Simulation summary

Formula  Space group  System  Functional  Remark  Result
unsupported 6-cation-layer (100) slab cleaved from ferroelectric o-HfO₂ (Pca21)  -  polar axis c, with 2 NH3 taken up on each face per 25 Å² cell  r2SCAN+rVV10  the same calculation in HSE06 missed its lab check; it may have no barrier to the lower form; sensitive to the arrangement of H; only metastable; the k-mesh can miss a band edge  depth of the bulk valence band maximum below the average of the two surface vacuum levels 4.73 eV
wurtzite Ga0.75Sc0.25N with La on 8.33% of the cation sites  -  stress-free, one quasi-random Ga32Sc12La4N48 cell  r2SCAN  the same calculation in r2SCAN+rVV10 missed its lab check  ion-clamped dielectric constant perpendicular to c 6.05; electronic dielectric constant along [0001] 6.14
electron-induced ion-pair dissociation of gaseous SnH₃(SiH₃) into SiH₃⁺ and SnH₃⁻  -  -  PBE0-D3(BJ)//ωB97X-D3(BJ)  not checked against measurements  thermochemical onset at 0 K 9.18 eV
decomposition of C₂H₆* into 2 CH₃* over the Ru/Si-terminated (110) surface of RuSi in the CsCl structure  -  -  harmonic transition-state theory on rev-vdW-DF2  this method missed its lab check on barriers  base-10 logarithm of the forward reaction rate constant in s⁻¹ at 200 °C -15.1; base-10 logarithm of the forward reaction rate constant in s⁻¹ at 300 °C -10.5; base-10 logarithm of the forward reaction rate constant in s⁻¹ at 400 °C -7.3; log10 of the reverse rate constant in s⁻¹ at 300 °C, per site at unit coverages -4.4; base-10 logarithm of the reactive sticking coefficient at 300 °C -22.7
Rb5Cd2Tl11  Amm2  r2SCAN structure, axes a < c < b  r2SCAN+SOC  -  ρ₀λ product along a (constant mean free path approximation) 47.7 ×10⁻¹⁶ Ω m²; product of bulk resistivity and electron mean free path for current along b, with constant mean free path 387 ×10⁻¹⁶ Ω m²; ρλ along the c axis at constant λ 416 ×10⁻¹⁶ Ω m²; ρλ product (constant mean free path, from the direction-averaged conductivity) 116 ×10⁻¹⁶ Ω m²
MnP-type PtSi(010) / 4 atomic planes of hcp Ru(0001) / MnP-type PtSi(010) junction  -  listed from the bottom up, matched at 3:16:3 surface cells, strained by up to 3.1%, each crystal's close-packed rows turned from the last one's by 8° then 8°  PBEsol  the same calculation in r2SCAN missed its lab check; an idealized interface; a lower structure may exist  W_adh between Ru and the upper PtSi slab 3.72 J m⁻²
amorphous InGaZnO₄ (a-InGaZnO₄)  -  Zn atom (neighbours O at 1.90, 1.97 and 2.03 Å; H at 1.71 Å; nearest metal Ga at 2.93 Å; 1.71 Å from the defect) at an O vacancy holding two H (charge 0; as two H on metals; the missing O was bonded to 2 In, 1 Ga and 1 Zn; nearest metals In at 2.1 Å, Zn at 2.2 Å, Ga at 2.3 Å, In at 2.6 Å and Zn at 3.0 Å)  r2SCAN  such values missed their lab check; a learned potential made the glass  electric quadrupole interaction constant C_Q(⁶⁷Zn) -22.0 MHz; quadrupolar asymmetry parameter ηQ 0.49
solid W(acac)(OMe)3O  -  molecular crystal, space group P21/c, 4 formula units per primitive cell  r2SCAN+rVV10//rev-vdW-DF2  the same calculation in rev-vdW-DF2 missed its lab check on differences between like compounds; melting and decomposition are ignored  base-10 logarithm of the vapor pressure in Pa at 25 °C -4.9; base-10 logarithm of the vapor pressure in Pa at 75 °C -1.7; base-10 logarithm of the vapor pressure in Pa at 125 °C 0.7; base-10 logarithm of the vapor pressure in Pa at 175 °C 2.6; solid–vapour equilibrium temperature at 1 Torr 434 K